Q: What does PBEsol on HSE06 geometries give for a pair made of substitutional Zr on the Hf site and substitutional Zr on the Hf site in o-hafnia (space group Pca2₁, No. 29) (charge -1, spin 1/2, about C1 symmetry, nucleus: O with 2 Hf at 2.11 to 2.12 Å and 2 Zr at 2.20 to 2.26 Å, 2.2 Å from the atom with the most spin) (remark: the electron may be partly the host's own)?
A: The a_iso(¹⁷O) is -2.84 MHz, the ¹⁷O dipolar hyperfine coupling T (A∥ = a_iso + 2T) is -5.52 MHz, the ¹⁷O nuclear quadrupole coupling e²Qq/h is 1.13 MHz and the net unpaired spin inside the atomic Voronoi polyhedron is 0.072 electrons.